Computed values

At the PET-MAD-S 1.6 (machine-learned potential) level, WRh in P4/mmm, No. 123 shows a bulk modulus of 280 GPa.

According to PBE, cubic tungstic oxide has a bulk modulus of 235 GPa. As measured, WO3 (P21/c) has a bulk modulus of 27 GPa.

At the PET-MAD-S 1.6 (machine-learned potential) level, NaLaHf₂O₆ in Fm3̄m, No. 225 (P = 12 GPa) shows a bulk modulus of 223 GPa.

At the PET-MAD-S 1.6 (machine-learned potential) level, c-zirconium oxide shows a bulk modulus of 245 GPa. In experiments on ZrO2 (cubic, Fm-3m), the bulk modulus is 239 GPa (film, nanostructure, nanocrystalline, 5-10 nm grains, stabilizer-free, derived from indentation, nanoindentation).

At the SevenNet-0 (machine-learned potential) level, HfVO₄ in R3̄m, No. 166 shows a bulk modulus of 256 GPa.

At the PBE level, ordered AlP₀.₂₅As₀.₇₅ in Pmm2, No. 25 shows a bulk modulus of 71 GPa.

At the EAM (force field) level, Cu3Au-type Pt₃Pb shows a bulk modulus of 113 GPa.

According to PET-MAD-S 1.6 (machine-learned potential), Ag₃CuIn₈ in C222, No. 21 has a bulk modulus of 59 GPa.

At the PET-OMat-S (machine-learned potential) level, Ta₅NbN₆ in Cm, No. 8 shows a bulk modulus of 307 GPa.

According to LDA, ordered Si₀.₅Ge₀.₁₂₅Sn₀.₃₇₅ in P2, No. 3 has a bulk modulus of 69 GPa.

According to SevenNet-0 (machine-learned potential), ordered AlAs₀.₂₅P₀.₇₅ in P4̄3m, No. 215 has a bulk modulus of 86 GPa.

According to r2SCAN, HfTaSi₂ in P4/mmm, No. 123 has a bulk modulus of 145 GPa.

According to PBE, wurtzite InP in P63mc has a bulk modulus of 59 GPa. In the lab, InP (cubic, F-43m) shows a bulk modulus of 71 GPa.

At the PET-MAD-S 1.6 (machine-learned potential) level, HfGeSi₄N₈ in R3m, No. 160 shows a bulk modulus of 256 GPa.

At the PBE level, BC₂P in P222₁, No. 17 shows a bulk modulus of 251 GPa.

At the MACE-MPA-0 (machine-learned potential) level, CoZnO₂ in P6̄m2, No. 187 shows a bulk modulus of 118 GPa.